Computed values

## Ge4SiC in P3m1, -3% biaxial strain in the (0001) plane, other dimensions held
r2SCAN results
density of states within about 0.2 eV of the Fermi level: 0.136 states/eV per atom
energy relative to the unstrained cell: 23.69 meV/atom
mean in-plane stress, positive in tension: -6.878 GPa

## Cd2MgWO6 in P21/c, on the lattice of Ca2MgWO6
HSE06 results
onset of strong absorption (10 per μm): 4.380 eV
reflectance at 589 nm: 15.00 %
refractive index at 589 nm: 2.264
extinction coefficient at 589 nm: 0.000
refractive index at 193 nm: 1.528
extinction coefficient at 193 nm: 1.151